Calculated properties

sulphur trioxide [P2$_{1}$/c] | HSE06+D3(BJ) | calculated band gap: 7.77 eV
MnPd$_{2}$In [Fm$\bar{3}$m], (001) in-plane biaxial strain of -0.75% | MACE-MPA-0 (machine-learned potential) (remark: without LO-TO splitting) | highest zone-center phonon frequency: 161 cm-1
Zr$_{8}$Co$_{2}$NiPd [P422] | GGA-PBEsol | volume: 18.1 Å³/atom
YPd2As2 [P-3m1] | GGA-PBEsol (remark: without LO-TO splitting) | highest zone-center phonon frequency: 219 cm-1
ZrMoSe$_{4}$ [C2/m] | rVV10 | net magnetic moment: 0.12 μB/atom
dicalcium plumbide [Fm$\bar{3}$m] | r²SCAN | lowest optical phonon at the zone centre (negative if imaginary): 130.1 cm⁻¹ | mean lattice thermal conductivity at 300 K: 4.274 W/(m K) | mean lattice thermal conductivity at 300 K with a single isotope of each element: 4.329 W/(m K)
Ti$_{6}$GaSb [Pm$\bar{3}$] | mBEEF | volume: 16.8 Å³/atom
In$_{2}$Al$_{2}$AsSb$_{3}$ [P$\bar{4}$m2] | TPSS (remark: doubtful: the gap is so narrow that the bands may be inverted) | hole mass (harmonic mean over directions): 0.059 m_e